Simulation summary

Compound & Symmetry & System & Functional & Remark & Result \\
\hline
Y$_2$CF$_2$ & - & film with its surfaces parallel to the (11$\bar{2}$0) planes, slab thickness of about 7 Å, indexed in the ordered cell, Y atoms nearest the surface replaced with Sc & r²SCAN & - & calculated band gap E$_g$ 2.00 eV \\
orthorhombic CuAgCr$_2$Sn$_2$Se$_8$ & Imm2 & - & r²SCAN & - & density ρ 5.904 g/cm^3; ⟨d$_{NN}$⟩ 2.532 Å; cell parameter a 7.612 Å; b lattice parameter 7.803 Å; length of lattice vector c 10.84 Å; average distance from Cu to its 4 nearest neighbors 2.461 Å \\
tetragonal Cd$_2$OS(110) surface & I$\bar{4}$2d & d$_{slab}$ = 3.9 Å & HSE06 & - & calculated band gap E$_g$ 2.79 eV \\
rhombohedral HgZn$_2$S$_2$Se(11$\bar{2}$0) surface & R3m & d$_{slab}$ = 3.9 Å & vdW-DF3-opt1 & - & ionization potential (IP) 6.15 eV \\
orthorhombic PtNi$_5$Al$_6$ & Pmmm & point defect $\mathrm{O_{i}}$ (q = 0), 24-atom cell, μ$_i$ = μ$_i$(pure element) & LDA & doubtful: it includes the strain energy of another functional's geometry & E$_f$ -2.26 eV \\
tetragonal Zr$_4$PtGa(101) surface & P4/mcc & d$_{slab}$ = 8.4 Å & r²SCAN & - & electronic density of states near the Fermi level (within about 0.2 eV) 1.010 states/eV per atom \\
pyrite-type ruthenium dioxide & - & point defect $\mathrm{Si_{O}}$, doped with 3.12% silicon & MS0 & - & electronic density of states near the Fermi level (within about 0.4 eV) 0.453 states/eV per atom \\
orthorhombic YIrSi & Pnma & point defect $\mathrm{V_{Si}}$ (q = 0), 24-atom simulation cell & HSE06 & - & electronic density of states near the Fermi level (within about 0.4 eV) 0.341 states/eV per atom \\
tetragonal In$_4$N$_2$PAs & P$\bar{4}$2m & point defect $\mathrm{Si_{P}}$, sublattice concentration 1/4 & r²SCAN & doubtful & cell spin magnetic moment 0.258 μB; max. atomic spin moment m$_s$ 0.037 μB \\
hexagonal Y$_2$CS & P6$_3$/mmc & point defect $\mathrm{As_{C}}$, sublattice concentration 1/8 & PBEsol & - & substitutional energy -1.55 eV \\
orthorhombic Zr$_2$Ir$_3$PtSi$_4$ & C222 & point defect $\mathrm{Hf_{Zr}}$, sublattice concentration 1/6 & LDA & doubtful: it includes the strain energy of another functional's geometry & substitutional energy 0.43 eV \\
tetragonal Ti$_5$Ru$_4$Rh & P4/mmm & - & PBEsol & - & compression modulus 230 GPa \\
orthorhombic Fe$_{10}$Ga$_5$Sn & Immm & - & SevenNet-l3i5 (machine-learned potential) & - & compression modulus 132 GPa \\
L12 titanium trialuminide & Pm$\bar{3}$m & point defect $\mathrm{Cd_{Ti}}$, sublattice concentration 1/8 & r²SCAN & - & electronic density of states near the Fermi level (within about 0.4 eV) 0.485 states/eV per atom \\
orthorhombic SrGaBi(010) surface & Pnma & d$_{slab}$ = 9.7 Å & PBEsol & - & vacuum work function 3.73 eV \\
cubic ZrTaCo$_4$ & F$\bar{4}$3m & - & r²SCAN & - & electronic density of states near the Fermi level (within about 0.4 eV) 1.047 states/eV per atom; spin polarization P close to the Fermi level 4.67 %; max. atomic spin moment m$_s$ 1.433 μB \\
Co2Ni & I4/mmm & (100) surface, 6.1 Å film & LDA & - & electronic density of states near the Fermi level (within about 0.2 eV) 1.201 states/eV per atom; spin polarization P close to the Fermi level -70.63 %; max. atomic spin moment m$_s$ 1.806 μB \\
orthorhombic Ba$_5$Ca(010) surface & Amm2 & d$_{slab}$ = 8.5 Å & r²SCAN & - & ⟨d$_{NN}$⟩ 4.292 Å; height difference between the highest and lowest nuclei in the film 7.274 Å; minimum interatomic distance 4.161 Å \\
monoclinic Ir$_2$BiSbSe$_2$ & P2$_1$ & - & LDA & - & median of the energy distribution of optical transitions 2.865 eV \\
BaMg2Au2 & I4/mmm & - & r²SCAN & - & electronic density of states near the Fermi level (within about 0.4 eV) 0.475 states/eV per atom \\
hexagonal ZnMoN$_2$(11$\bar{2}$0) surface & P6$_3$mc & d$_{slab}$ = 4.3 Å & HSEsol & - & E$_{vac}$ − E$_{CBM}$ 4.54 eV \\
chalcopyrite silver gallium sulfide & I$\bar{4}$2d & point defect $\mathrm{Ge_{Ag}}$, sublattice concentration 1/8 & LAK & doubtful: it includes the strain energy of another functional's geometry & substitutional energy 2.63 eV \\
TiNi8 & I4/mmm & - & PBEsol & - & magnetic moment 0.21 μ_B/atom \\
tetragonal TiVCrMn & P4mm & - & SevenNet-0 (machine-learned potential) & - & elastic stiffness constant C$_{11}$ 217.4 GPa; elastic stiffness constant C$_{12}$ 80.51 GPa; elastic stiffness constant C$_{13}$ 82.47 GPa; elastic stiffness constant C$_{33}$ 232.3 GPa; elastic stiffness constant C$_{44}$ -805.6 GPa \\